Calculated properties

compound & symmetry & case & method & remark & result \\
\hline
Bi1 Ni1 Se1 & - & slab model of the (001) surface, ca. 9 Å thick, outermost bismuth exchanged for arsenic & r2SCAN & - & density of states within about 0.2 eV of the Fermi level 0.532 states/eV per atom \\
Pt2SSe3 & - & neutral Pt-on-Se antisite (site 1 of 2) in a sheet, 24-atom cell & TM & doubtful & electron affinity 4.44 eV \\
Mg3 Se7 Zn4 & R3m & - & PBEsol & - & energy of formation -0.89 eV per atom \\
Br12 Cs4 Pb1 Sn3 & I4/m & - & HSE06 & - & energy of mixing from CsPbBr3 and CsSnBr3 in the P4/mbm structure 1.773 meV/atom \\
Al1 Co1 Cu2 & C2/m & - & PET-OMat-S (machine-learned potential) & - & volume 12.0 Å³ per atom \\
Co4 Mn1 Ni4 & I4/mmm & (100) facet, d$_{slab}$ = 3.7 Å & r2SCAN & - & density of states within about 0.2 eV of the Fermi level 1.011 states/eV per atom; spin polarisation near the Fermi level -70.98 %; largest spin moment on one atom 3.614 μB \\
Mo6 Ta1 & R$\bar{3}$ & - & EAM (force field) & - & elastic constant C44 118.7 GPa; Poisson's ratio (Hill average) 0.304; longitudinal speed of sound in a polycrystal 6.030 km/s; transverse speed of sound in a polycrystal 3.202 km/s; elastic Debye temperature 423.7 K \\
La3SeO3 & R-3 & N substituting for O, 16.7% N & r2SCAN & - & net spin moment of the cell 1 μB; largest spin moment on one atom 0.025 μB \\